{"compound": "triclinic InSbTe3", "space_group": "P-1", "method": "PBE+D3(BJ)", "density of states within about 0.4 eV of the Fermi level [states/eV per atom]": 0.380}
{"compound": "tetragonal SrGa4", "space_group": "I4/mmm", "method": "optB88-vdW", "density of states within about 0.4 eV of the Fermi level [states/eV per atom]": 0.238}
{"compound": "tetragonal Th3Al2", "space_group": "P4/mbm", "method": "r2SCAN", "density of states within about 0.4 eV of the Fermi level [states/eV per atom]": 1.036}
{"compound": "hexagonal ScTe", "space_group": "P6_3/mmc", "system": "neutral native Sc interstitial (Sc_i), calculated in a cell of 32 atoms", "method": "PBEsol", "density of states within about 0.4 eV of the Fermi level [states/eV per atom]": 0.705}
{"compound": "trigonal Ta6C2N", "space_group": "P312", "system": "Se-for-C substitution (Se_C) (site 1 of 2), 1 out of 6", "method": "PBEsol", "density of states within about 0.4 eV of the Fermi level [states/eV per atom]": 0.359}
{"compound": "Zr2Fe", "space_group": "I4/mcm", "system": "Mn substituting for Fe, 25% Mn", "method": "PBEsol", "density of states within about 0.4 eV of the Fermi level [states/eV per atom]": 1.143}
{"compound": "Y3Si2I", "space_group": "P-3m1", "system": "Sb substituting for Si, 1 in 8", "method": "PBE", "density of states within about 0.4 eV of the Fermi level [states/eV per atom]": 0.270}
{"compound": "hexagonal ScIrAs", "space_group": "P-62m", "system": "S-for-As substitution (S_As) (next to 6 Ir and 3 Sc), doped with 11.1% sulfur", "method": "AM05", "density of states within about 0.4 eV of the Fermi level [states/eV per atom]": 0.428}
{"compound": "monoclinic AgCuAl2", "space_group": "P2/m", "system": "Ge-for-Al substitution (Ge_Al) (next to 2 Ag, 6 Al and 4 Cu), +2.4% biaxial strain in the (001) plane (indexed on the ordered cell), 6.25% Ge doping", "method": "PBEsol", "density of states within about 0.4 eV of the Fermi level [states/eV per atom]": 0.336}
{"compound": "orthorhombic W2Mo", "space_group": "Fmmm", "method": "PBE", "density of states within about 0.4 eV of the Fermi level [states/eV per atom]": 0.535}
{"compound": "hexagonal CuS", "system": "neutral S vacancy (V_S) (5-fold site), calculated in a cell of 36 atoms", "method": "PBE", "density of states within about 0.4 eV of the Fermi level [states/eV per atom]": 0.375}
{"compound": "monoclinic SiC", "space_group": "Cm", "system": "Al-for-Si substitution (Al_Si) (site 5 of 5), 1 out of 15", "method": "PBE", "density of states within about 0.4 eV of the Fermi level [states/eV per atom]": 0.074}
{"compound": "tetragonal MoSiC2", "space_group": "P-4m2", "method": "r2SCAN", "density of states within about 0.4 eV of the Fermi level [states/eV per atom]": 0.640}
{"compound": "hexagonal LaCrGe3", "space_group": "P6_3/mmc", "system": "Sr-for-La substitution (Sr_La), doped with 25% strontium", "method": "LDA", "density of states within about 0.4 eV of the Fermi level [states/eV per atom]": 0.438, "spin polarisation near the Fermi level [%]": -1.48, "net spin moment of the cell [μB]": 5.459, "largest spin moment on one atom [μB]": 1.426}
{"compound": "TiZrPTe2", "system": "two-dimensional crystal", "method": "PBE", "density of states within about 0.4 eV of the Fermi level [states/eV per atom]": 0.441}
{"compound": "tetragonal Hf3Ge2", "space_group": "P4/mbm", "system": "Sn-for-Ge substitution (Sn_Ge), 1 out of 12", "method": "PBE", "density of states within about 0.4 eV of the Fermi level [states/eV per atom]": 0.630}
{"compound": "monoclinic SnSi4C3Ge2", "space_group": "Cm", "system": "neutral Li interstitial (Li_i), calculated in a cell of 30 atoms", "method": "PBE+D3(BJ)", "density of states within about 0.4 eV of the Fermi level [states/eV per atom]": 0.197}
{"compound": "hexagonal ZrN", "space_group": "P6_3/mmc", "system": "C-for-N substitution (C_N), doped with 25% carbon", "method": "rSCAN", "density of states within about 0.4 eV of the Fermi level [states/eV per atom]": 0.260}
{"compound": "Ta2NbAl9", "space_group": "C2/m", "system": "neutral Ta vacancy, 24-atom cell", "method": "PBE", "density of states within about 0.4 eV of the Fermi level [states/eV per atom]": 0.217}
{"compound": "triclinic Cs2Os4O11N", "space_group": "P1", "system": "two solute atoms far from each other", "method": "rVV10", "density of states within about 0.4 eV of the Fermi level [states/eV per atom]": 0.549}
{"compound": "rhombohedral HfTa3C4", "space_group": "R-3m", "method": "PBE", "density of states within about 0.4 eV of the Fermi level [states/eV per atom]": 0.290}
{"compound": "HfZr2N3", "space_group": "P-3m1", "system": "neutral Zr-on-Hf antisite, 24-atom cell", "method": "AM05", "density of states within about 0.4 eV of the Fermi level [states/eV per atom]": 0.296}
{"compound": "hcp Pd", "space_group": "P63/mmc", "system": "neutral N interstitial, 36-atom cell", "method": "TPSS", "remark": "doubtful", "density of states within about 0.4 eV of the Fermi level [states/eV per atom]": 1.460}
{"compound": "NbSe2", "system": "P-for-Se substitution (P_Se) in a sheet, 7.14% P-doped, at an in-plane biaxial strain of +0.5%", "method": "LDA", "remark": "doubtful: the average over energy may be far from the value at the Fermi level itself, and can even change the other way", "density of states within about 0.4 eV of the Fermi level [states/eV per atom]": 0.534}